Simulation summary

AM05 run on tetragonal TaO (P4/nmm, #129), +2.4% uniaxial deformation along [001] finished: density of states within about 0.2 eV of the Fermi level = 0.612 states/eV per atom, mean Fermi velocity = 4.162 10⁵ m/s, energy relative to the unstrained cell = 5.154 meV/atom, uniaxial stress, positive in tension = 5.490 GPa
DFT (PBEsol) run on rhombohedral Ta2V3Cr (R-3m, #166) (remark: doubtful: the average over energy may be far from the value at the Fermi level itself, and can even change the other way) finished: density of states within about 0.2 eV of the Fermi level = 0.683 states/eV per atom
r2SCAN+SOC run on hexagonal Mg3Ca (P63/mmc, #194), lattice parameters set to Mg3Y values finished: density of states within about 0.2 eV of the Fermi level = 0.564 states/eV per atom
r2SCAN+D3(BJ)-ATM run on tetragonal LuTi2Ga4 (I4/mmm, #139), +3.6% [001] uniaxial strain, lateral dimensions fixed finished: density of states within about 0.2 eV of the Fermi level = 0.754 states/eV per atom, energy relative to the unstrained cell = 11.46 meV/atom, uniaxial stress, positive in tension = 5.842 GPa